{"compound": "a-SiC:H (42 at.% H, Si₄₀C₄₄H₆₀)", "system": "reaction Si-H + H2S → Si-SH + H2 of one molecule with one Si-H bond, at one 1.49 Å bond picked as typical, with the attacked Si bonded to 2 H and 2 C, and the leaving H to 1 Si, before the molecule comes", "method": "r2SCAN+rVV10", "remark": "the glass is a bond-switching model", "atoms-in-molecules (AIM) charge on the Si undergoing attack [e]": 2.69, "leaving H Bader charge [e]": -0.68}
{"compound": "amorphous SiO_x (x = 1.75) in a supercell of composition Si₄₀O₇₀", "system": "reaction Si-O + H2 → Si-H + H-O of one molecule with one Si-O bond, in the product, at one 1.63 Å Si–O bond picked for a low product, with the attacked Si bonded to 4 O, and the leaving O to 2 Si at 139° to the bond", "method": "r2SCAN+rVV10", "remark": "the glass is a bond-switching model", "atoms-in-molecules (AIM) charge on the Si undergoing attack [e]": 3.12, "leaving O Bader charge [e]": -1.48, "atoms-in-molecules (AIM) net charge of the molecule's attacking hydrogen [e]": -0.65, "partial charge (Bader) on the transferred H [e]": 0.66}
{"compound": "amorphous SiO2 of low density", "system": "reaction Si-O + NH3 → Si-NH2 + H-O of one molecule with one Si-O bond, at one 1.63 Å bond picked for a low transition state, with the attacked Si bonded to 4 O, and the leaving O to 2 Si at an angle of 125° to the bond, at the transition state", "method": "r2SCAN+rVV10", "remark": "the glass is a bond-switching model", "atoms-in-molecules (AIM) charge on the Si undergoing attack [e]": 3.21, "leaving O Bader charge [e]": -1.54, "Bader charge on the N atom of the molecule [e]": -1.52, "partial charge (Bader) on the transferred H [e]": 0.59}
{"compound": "amorphous Si₃₆O₇₅H₆ cell representing SiO₂ with one OH per six silicon atoms", "system": "reaction Si-O + HBr → Si-Br + H-O of one molecule with one Si-O bond, one site picked for a low TS, d(Si–O) = 1.64 Å, CN(attacked Si) = 4 O, CN(leaving O) = 2 Si, θ(Si–O–Si) = 125°, pre-reactive complex", "method": "r2SCAN+rVV10", "remark": "the glass is a bond-switching model", "atoms-in-molecules (AIM) charge on the Si undergoing attack [e]": 3.27, "leaving O Bader charge [e]": -1.63, "Bader charge on the Br atom of the molecule [e]": -0.15, "partial charge (Bader) on the transferred H [e]": 0.17}